First-principles data

## α-cristobalite SiO₂(101) surface with 4.9 single silanol groups per nm², band of the Si-O stretch of OH bonded to Hf and Si (one mode per cell) at the reacting site after the step O-HfI3* + NH3 → O-HfI2(NH2)* + HI (earlier: HfI4 binds at O-H and loses I as HI), lateral cell size 1.6 nm²
DFT-PBEsol results
remark: another conformer than in r2SCAN+rVV10; the product may have lower forms
average length of the bonds undergoing the stretching vibration: 1.682 Å